DFT results

crystal; system; method; remark; QCC C_Q for In-115 [MHz]; EFG tensor asymmetry
low-density amorphous InGaZnO4 (5.53 g/cm³); "In atom (bonded to 5 O; to 6 O without the defect; 3.39 Å from the defect) at interstitial H (charge -1; as a hydroxyl; nearest metals Ga at 2.3 Å, Ga at 2.4 Å, Ga at 3.0 Å, Ga at 3.0 Å and Ga at 3.1 Å)"; DFT-r2SCAN; "such values missed their lab check, which had only other elements; a learned potential made the glass; metals trap two of the electrons, and in HSE06 such forms are almost never as stable as charge +1; includes a lasting rearrangement of the glass"; -111; 0.68